DFT results

compound	system	method	remark	log₁₀(r(TiN(100))/r(ZrO2)), T = 150 °C
bare TiN(100) versus hydroxylated monoclinic ZrO2(-111), with 4.5 bridging OH per nm²	initial uptake of tetrakis(dimethylamido)zirconium after the inhibitor (dimethylamino)trimethylsilane (100 Pa; a layer with a one-molecule gap in each cell wherever it stays), precursor at 10 Pa	transition-state theory on rev-vdW-DF2//r2SCAN+rVV10 (no better than guessing on published processes)	this method missed its lab check on sticking probabilities; first steps on ideal surfaces, not a film's selectivity; this approach missed its lab check on selectivity	8.6